{"formula": "triclinic BaCuO2(O2)", "sg": "P-1", "xc": "r2SCAN shifted to the HSE06 gap", "refractive index at long wavelengths": 2.14, "electronic permittivity": 4.60, "refractive index at 589 nm": 2.34, "birefringence at long wavelengths": 0.609, "birefringence at 589 nm": 0.787, "onset of direct absorption at 1 per μm [eV]": 2.70}
{"formula": "orthorhombic ScAlN2", "sg": "Pmc21", "xc": "r2SCAN shifted to the HSE06 gap", "refractive index at long wavelengths": 2.24, "electronic permittivity": 5.02, "refractive index at 589 nm": 2.31, "birefringence at long wavelengths": 0.030, "birefringence at 589 nm": 0.038, "Abbe number": 25}
{"formula": "orthorhombic Mg3FeSi2O8", "sg": "Pmc21", "xc": "r2SCAN+U shifted to the HSE06 gap", "refractive index at long wavelengths": 1.69, "electronic permittivity": 2.86, "refractive index at 589 nm": 1.71, "birefringence at long wavelengths": 0.018, "birefringence at 589 nm": 0.018, "Abbe number": 60}
{"formula": "monoclinic Ac2CuP2O", "sg": "C2/m", "xc": "r2SCAN shifted to the HSE06 gap", "refractive index at long wavelengths": 3.27, "electronic permittivity": 10.7, "refractive index at 589 nm": 3.14, "birefringence at long wavelengths": 0.540, "birefringence at 589 nm": 0.405, "onset of direct absorption at 1 per μm [eV]": 0.68}